Simulation summary

r²SCAN on HSE06 geometries gives the point defect S_C in 4H-silicon carbide (space group P6_3mc) (4H polytype, charge +1, spin 1/2, on the hexagonal site of C, about Cs symmetry, nucleus: Si with 4 C at 1.88 to 1.90 Å, 2.72 Å from the atom with the most spin) a net spin on the atom (in its Voronoi cell) of 0.058 electrons.